According to SevenNet-0 (machine-learned potential), ordered K0.5Li0.5BiO3 (R3m, No. 160) has a lowest optical-branch frequency at the BZ center (negative for an imaginary mode) of -171.9 cm-1.
According to SCAN, ordered W0.25Mo0.75 (P2/m, No. 10) (+4.5% strain applied along the [100] axis) has a density of states within about 0.2 eV of the Fermi energy of 0.520 states/eV per atom and a mean carrier speed at the Fermi energy of 7.476 10⁵ m/s.
According to DFT (PBEsol), CuIn2SnO6 (P-6m2, No. 187) ((0001) plane strained biaxially by +0.5%) has a volume per atom of 12.6 Å³/atom.
At the DFT (PBE) level, RuRhCo8 (P3m1, No. 156) shows a volume per atom of 11.6 Å³/atom.
At the DFT (PBEsol) level, pyrochlore Y2Hf2O7 (Fd-3m) (-2% biaxial strain in the (001) plane) shows a strain-induced change in total energy of 12.35 meV atom⁻¹ and an average in-plane stress (σxx + σyy)/2 (tensile > 0) of -7.689 GPa.
According to PBE+D3(BJ), NbPtS4 (P2/m, No. 10) has a density of states within about 0.2 eV of the Fermi energy of 0.615 states/eV per atom.
At the DFT-LDA level, Sc3CoBC3 (Cm, No. 8) (+0.75% strain applied along the [100] axis) shows a density of states within about 0.2 eV of the Fermi energy of 0.441 states/eV per atom, a strain-induced change in total energy of 0.429 meV atom⁻¹ and a uniaxial normal stress (compression negative) of 2.136 GPa.
At the WC level, AlGa2N3 (Cmc21) (+1.2% uniaxial strain along [010]) shows a volume per atom of 11.3 Å³/atom.
At the rSCAN level, ordered GaP0.25As0.25Sb0.5 (P3m1, No. 156) (same cell size and shape as In4PAsSb2) shows a theoretical E_gap of 0.00 eV.
At the DFT-LDA level, GaAl2P2As (Imm2) shows a volume per atom of 20.8 Å³/atom.
According to DFT (PBE), ordered Mg0.75Zn0.25S (Pm-3m, No. 221) ((001) plane strained biaxially by -2.25%) has a strain-induced change in total energy of 9.945 meV atom⁻¹ and an average in-plane stress (σxx + σyy)/2 (tensile > 0) of -4.316 GPa.
According to Buckingham (force field), TiO2 (P3221) (+1.6% biaxial strain in the (0001) plane) has a strain-induced change in total energy of 1.257 meV atom⁻¹ and an average in-plane stress (σxx + σyy)/2 (tensile > 0) of 0.587 GPa.